{"compound": "the gas-phase ligand exchange Pt(MeCp)(CH3)3 + TiCl4 → Pt(MeCp)(CH3)2Cl + Ti(CH3)Cl3", "method": "ωB97X-D3(BJ)", "r_Pt–Cl (new bond in product 1) [Å]": 2.32, "Mayer bond order (MBO) of the newly formed Pt–Cl bond in the first product": 0.79, "Hirshfeld atomic charge of platinum in product 1 [e]": 0.49, "Ti-C bond length in the second product (bond formed by the reaction) [Å]": 2.01, "Mayer bond order (MBO) of the newly formed Ti–C bond in the second product": 1.20, "Hirshfeld partial charge q(Ti) in the second product [e]": 0.45}